Ir on the Zr site in m-ZrO2 (charge -2, spin 1/2, about C1 symmetry, nucleus: Zr with 7 O at 2.03 to 2.29 Å, 3.81 Å from the atom with the most spin) was studied in DD-PBE0 on HSE06 geometries (remark: this charge is never the stable one), where its net spin on the atom (in its Voronoi cell) equals 0.005 electrons.
Se on N's site in wurtzite AlN [P63mc] (charge +1) was studied in r2SCAN + T-matrix (remark: not checked against measurements; the defect's scattering is probably a little low; a charged defect's resonance can depend on the cell's size), where its lowest resonant phonon-scattering frequency (sharp or broad, from the scattering phase shifts) equals 3.9 THz.
A Ga atom (with a share of the trapped electrons; neighbours O at 1.92, 1.93 and 1.94 Å; nearest metal Zn at 2.56 Å; 1.55 Å from the defect) at an O vacancy (charge 0; the missing O was bonded to 2 Ga and 2 Zn; nearest metals Zn at 1.5 Å, Ga at 1.5 Å, Zn at 2.3 Å, Ga at 2.3 Å and Ga at 3.5 Å) in amorphous In-Ga-Zn oxide (In:Ga:Zn = 1:3:2) was studied in r2SCAN ΔSCF (remark: not checked against measurements; a learned potential made the glass), where its core-level Ga 2p binding-energy shift (relative to its element's mean in the defect-free film) equals -0.58 eV.
Cl_i in a-Ga-Zn-O (Ga:Zn = 1:1) (at a site where it is a chloride anion at net charge -1, Cl bound to Zn neighbors at 2.39 and 2.41 Å, electron chemical potential at the CBM, μ_Cl = ½μ(Cl2)) was studied in DD-PBE0 (remark: a learned potential made the glass; not checked against measurements; one site in one model), where its formation energy (charge -1) equals -2.37 eV.
Within ωB97X-D3(BJ), the reactant-side complex in the gas-phase protolytic ligand exchange GaF3 + HN(CH3)2 → Ga(N(CH3)2)F2 + HF (multiplicity = 1) is found to have a Ga-F distance (bond that the reaction breaks) of 1.77 Å, a Ga-F Mayer bond order (bond that the reaction breaks) of 0.96, a H-N distance (bond that the reaction breaks) of 1.02 Å, a H-N Mayer bond order (bond that the reaction breaks) of 0.95, a Ga-N distance (bond that the reaction forms) of 2.03 Å and a Ga-N Mayer bond order (bond that the reaction forms) of 0.57.
the ligand-exchange pathway from GaF3 + SiH2I2 to GaF2I + SiH2FI in the gas phase was studied in r2SCAN-D4//ωB97X-D3(BJ) (remark: not checked against measurements), where its reaction enthalpy at 298 K equals -105.5 kJ/mol.
the first intermediate in the aqueous cleavage of the Ti-O bond of Ti(OH)3-OSi(OH)3 (a cluster model of a silicate of Ti) by HF (3 further explicit waters, etchant at 1 mol/L, a path on which the metal first binds the new group; at this point: with the bond whole and a new group other than water on the metal) was studied in ωB97M-V/SMD//B3LYP-D4, where its Ti-F Wiberg bond order (new bond) equals 0.66.
Within DFT-r2SCAN, an interfacial N dangling bond backed by two Ga and one Al, with F added, in Si3N4 on the polar faces of Al0.25Ga0.75N (1.1 Å inside Al0.25Ga0.75N from interface 2, Si3N4/Al0.25Ga0.75N on the (000-1) N face) (remark: one site in one model; the site was built around H, so may be tight; a lower structure may be missing; not checked against measurements) is found to have a binding energy (positive if bound) relative to a free F atom (charge 0 before and after) of 2.55 eV.